DFT results

Calculations on a (001) slab of orthorhombic Ba₃OSi (space group Pnma) (t_film = 7.4 Å) with SG4 yield an electron affinity of 1.4 eV. With sX-LDA, we obtain for the (11-20) surface of RbScGeBr6 (space group P312) (3.5 Å film) an electron affinity of 3.5 eV. With HISS, we obtain for a (100) slab of orthorhombic Cd₂S₄SeZn₃ (space group Imm2) (t_film = 5.9 Å) an electron affinity of 3.5 eV. Calculations on a (010) slab of monoclinic ordered PbS₀.₂Te₀.₈ (space group C2/m) (t_film = 4.5 Å) with HSEsol+SOC yield an electron affinity of 3.6 eV. Calculations on a (100) slab of orthorhombic GaNO₂Zn₂ (space group Cmc2₁) (t_film = 14.4 Å) with hybrid DFT (HSE06) yield an electron affinity of 3.5 eV. With DFT-LDA, we obtain for a (110) slab of tetragonal ordered Mg₀.₅Hg₀.₅Te (space group I4̄2d) (t_film = 13.7 Å) an electron affinity of 4.3 eV. Calculations on a (112̄0) slab of trigonal ordered In₀.₇₅Ga₀.₂₅As (space group P3m1) (t_film = 10.5 Å) with r2SCAN+D4 yield an electron affinity of 4.0 eV. Calculations on the (100) surface of Fr2HgF2Cl2 (space group I4/mmm) (5.0 Å film) with HISS yield an electron affinity of 2.0 eV. With HISS, we obtain for a sheet of GaSF (space group Pnnm) (2 layers) an electron affinity of 4.4 eV. With BEEF-vdW, we obtain for a (100) slab of monoclinic BiS₃Sc (space group P2₁/m) (t_film = 6.1 Å) an electron affinity of 4.6 eV. Calculations on the (100) surface of GaAlSb2 (space group Pca21) (15.0 Å film) with DFT (r2SCAN) yield an electron affinity of 4.3 eV. With r2SCAN+D3(BJ)-ATM, we obtain for a (112̄0) slab of trigonal ordered Sc₀.₅In₀.₅N (space group P3m1) (t_film = 7.1 Å) an electron affinity of 3.2 eV. Calculations on a (112̄0) slab of rhombohedral As₃Ga₃InP (space group R3m) (t_film = 8.1 Å) with DFT (PBEsol) yield an electron affinity of 4.0 eV. Calculations on a sheet of Ga₂Mg₂S₂Se₃ with hybrid DFT (HSE06) yield an electron affinity of 3.6 eV. With hybrid DFT (HSE06), we obtain for a (010) slab of monoclinic MgTe₄Y₂ (space group C2/m) (t_film = 8.5 Å) an electron affinity of 3.6 eV. With N12-SX, we obtain for a (112̄0) slab of rhombohedral AcNaTe₂ (space group R3̄m) (t_film = 7.1 Å) an electron affinity of 2.4 eV. Calculations on V_Ge (q = 0) (site 2 of 2) in a sheet of germanium diarsenide (GeAs₂) (simulation box of 48 atoms) with hybrid DFT (HSE06) yield an electron affinity of 5.0 eV. Calculations on a (100) slab of perovskite GaLuO₃ (t_film = 8.3 Å) with SOGGA yield an electron affinity of 3.7 eV. With DFT (PBEsol), we obtain for a sheet of InGa3Se3S an electron affinity of 4.0 eV. With DFT (PBEsol), we obtain for the (100) surface of Al2MoO6 (space group P42/mnm) (6.7 Å film) an electron affinity of 6.5 eV. Calculations on the (010) surface of BaLaCuS3 (space group P21/m) (8.1 Å film) with hybrid DFT (HSE06) yield an electron affinity of 2.3 eV. With HISS+SOC, we obtain for the (100) surface of Hf2Ni2AlSb (space group I-42d) (10.5 Å film) an electron affinity of 4.0 eV. Calculations on a (110) slab of cubic AcClS (space group F4̄3m) (t_film = 22.1 Å) with DFT (r2SCAN) yield an electron affinity of 1.6 eV. With r2SCAN+D3(BJ), we obtain for a sheet of trigonal ClSbTe (space group P3m1) (1 monolayer) (remark: doubtful) an electron affinity of 5.1 eV. Calculations on a (001) slab of monoclinic AuBiO₂ (space group P2₁/m) (t_film = 11.8 Å) with DFT (r2SCAN) yield an electron affinity of 3.1 eV. With DFT-LDA, we obtain for a (100) slab of tetragonal Cu₂O₂Se₂Sr₂Zn (space group I4/mmm) (t_film = 6.0 Å) an electron affinity of 3.2 eV. Calculations on a (110) slab of cubic thallium hexafluorogermanate (Tl₂GeF₆) (space group Fm3̄m) (t_film = 12.0 Å) with HSEsol yield an electron affinity of 2.7 eV. Calculations on a (100) slab of orthorhombic barium metaniobate (BaNb₂O₆) (space group Pbam) (t_film = 6.1 Å) with DFT (PBEsol) yield an electron affinity of 3.4 eV. With DFT (PBEsol), we obtain for the (001) surface of WInO4 (space group P21/c) (10.6 Å film) an electron affinity of 4.9 eV. With TPSS, we obtain for a (010) slab of orthorhombic ordered Ga₀.₆Al₀.₄P (space group Imm2) (t_film = 9.6 Å) an electron affinity of 4.5 eV. With DFT (r2SCAN), we obtain for a (112̄0) slab of rhombohedral AsCuGeS (space group R3m) (t_film = 3.8 Å) an electron affinity of 4.2 eV. Calculations on a sheet of monoclinic Sb₆SeTe₈ (space group C2/m) (1 monolayer) with HISS yield an electron affinity of 4.2 eV.